Simulation summary

Q: What does r2SCANh, of the electrons alone, at long wavelengths give for Mg2Si2Sb3P in C2, #5?
A: The birefringence is 0.119 and the refr. index is 3.128.

Q: What does HSE06, of the electrons alone, at long wavelengths give for TaO(PO4) (tantalum oxyphosphate) in Pnma, #62?
A: The birefringence is 0.069 and the refr. index is 1.782.